- gaseous N2H, name: diazenyl radical: ωB97X-D3(BJ) (remark: the neutral has a lower form) net Hirshfeld charge on the nitrogen atom carrying no hydrogen atoms -0.08 e, Hirshfeld group charge of NH 0.08 e, Hirshfeld atomic spin population of the N with no bonded H neighbors 0.65, Hirshfeld group spin population ρ_spin(NH) 0.35